| formula | space group | case | method | remark | result |
|---|---|---|---|---|---|
| TiAl | P4/mmm | Cl trapped at a vacancy of Ti, Cl next to 4 Ti and 4 Al, one Al atom moved from its own site to a site of Ti | r²SCAN | not checked against measurements; run without spin, though r2SCAN would give the crystal moments | interstitial Cl–vacancy binding energy without zero-point correction (positive = attractive) 2.58 eV; vacancy trapping energy of interstitial chlorine with zero-point correction (positive when trapping is favorable) 2.60 eV |
| niobium carbide | Fm-3m, no. 225 | Cl at a vacancy trap on the C sublattice, Cl next to 6 Nb and 12 C | RPBE on rescaled r²SCAN geometries | not checked against measurements; the small cell strains the interstitial, raising its energy | interstitial Cl–vacancy binding energy without zero-point correction (positive = attractive) 4.50 eV; vacancy trap binding energy for the chlorine interstitial (attraction positive, r2SCAN ZPVE included) 4.50 eV |
| tungsten disilicide | I4/mmm, no. 139 | Cl at a vacancy trap on the W sublattice, Cl next to 5 Si | r²SCAN+rVV10 on rescaled r²SCAN geometries | not checked against measurements | interstitial Cl–vacancy binding energy without zero-point correction (positive = attractive) 6.18 eV; vacancy trap binding energy for the chlorine interstitial (attraction positive, r2SCAN ZPVE included) 6.20 eV |
| silver | Fm-3m, no. 225 | Cl–vacancy complex, Cl next to 12 Ag | r²SCAN+rVV10 on rescaled r²SCAN geometries | not checked against measurements | interstitial Cl–vacancy binding energy without zero-point correction (positive = attractive) 3.12 eV; vacancy trap binding energy for the chlorine interstitial (attraction positive, r2SCAN ZPVE included) 3.14 eV |
| trinickel silicide | Pm-3m, no. 221 | Cl at a vacancy trap on the Si sublattice, Cl next to 12 Ni | PBEsol on rescaled r²SCAN geometries | not checked against measurements; the small cell strains the interstitial, raising its energy | interstitial Cl–vacancy binding energy without zero-point correction (positive = attractive) 5.74 eV; vacancy trap binding energy for the chlorine interstitial (attraction positive, r2SCAN ZPVE included) 5.79 eV |
| HfC | Fm-3m | Cl trapped at a vacancy of C, Cl next to 6 Hf | PBEsol on rescaled r²SCAN geometries | not checked against measurements | interstitial Cl–vacancy binding energy without zero-point correction (positive = attractive) 5.15 eV; vacancy trap binding energy for the chlorine interstitial (attraction positive, r2SCAN ZPVE included) 5.14 eV |